DFT results

compound	space group	functional	atomic volume [A^3/atom]
HfTiPt3	Cmcm, No. 63	MACE-MPA-0 (machine-learned potential)	17.0